formula  symmetry  case  theory  result
Al1 K1 O4 Si1  No. 82  -  hybrid DFT (HSE06)  calculated smallest direct gap 6.403 eV; optical transition energy (median) 15.28 eV
Ca2 Ga2 O5  No. 46  +2% biaxial strain in the (001) plane  evGW0@r2SCAN  calculated smallest direct gap 4.043 eV